Mg2LaTe3F (space group P-6m2) (+1.6% biaxial strain in the (0001) plane) was studied in PET-MAD-S 1.6 (machine-learned potential), where its atomic volume equals 26.1 Å^3/atom.
Within r²SCAN+D3(BJ), rhombohedral Sb2Te3 is found to have a calculated minimum direct band gap of 0.272 eV.
PtV3Zn8 (space group #123) was studied in MACE-MPA-0 (machine-learned potential) (remark: not the ground state), where its wavenumber of the lowest-lying optical phonon at the Brillouin zone centre (negative if imaginary) equals 70.86 cm^-1.
Within DFT-LDA, GeMoPd (space group #129) (remark: doubtful: it includes the strain energy of another functional's geometry) is found to have a ΔEf of -0.12 eV atom⁻¹.
MoNSiW (space group #25) ([010] axis strained uniaxially by +2%) was studied in DFT (PBEsol), where its atomic volume equals 12.7 Å^3/atom.
tausonite (O3SrTi) (+2.4% strain along the [111] axis, no transverse cell relaxation) was studied in DFT-LDA, where its energy relative to the unstrained structure equals 6.717 meV/atom and its longitudinal stress in uniaxial tension (+) or compression (−) equals 8.074 GPa.
MoN3W2 (space group #44) (Imm2 configuration, 42% heteroatomic pairs) was studied in r2SCAN meta-GGA, where its atomic volume equals 10.2 Å^3/atom.
Al2AuHf3Ti3 (space group #38) was studied in MACE-MPA-0 (machine-learned potential), where its bulk modulus B equals 124 GPa.